{"formula": "H interstitial near the SiO2/4H-SiC(11-20) interface", "case": "4.3 Å into the amorphous SiO2 from interface 1, bonded to 1 O at charge +1, bonded to 1 Si at charge -1", "xc": "HISS", "remark": "one site in one model; a metastable level in HSE06; its rebonding leaves an atom further out short of a bond; the H stays a proton, with its electrons on the stack's own atoms; not converged with the cell's size; the same calculation in HSE06 missed its lab check", "E_t − E_v (+1/0), 4H-SiC [eV]": 3.04}